| Formula | Space group | System | Method | Principal ¹³C hyperfine value (smallest in size) [MHz] | Principal ¹³C hyperfine value (middle in size) [MHz] | Principal ¹³C hyperfine value (largest in size) [MHz] | Core-polarization part of the isotropic ¹³C hyperfine coupling [MHz] |
|---|---|---|---|---|---|---|---|
| 4H-carborundum | No. 186 | complex formed by substitutional vanadium on the silicon site and a silicon-on-carbon antisite defect, 4H polytype, charge 0, spin 1/2, on the quasi-cubic site of C and the quasi-cubic site of Si, about C1 symmetry, nucleus: C with 3 Si at 1.86 to 1.90 Å and 1 V at 1.90 Å, 1.9 Å from the atom with the most spin | HSE06 hybrid DFT | -15.6 | -17.0 | -22.4 | 5.91 |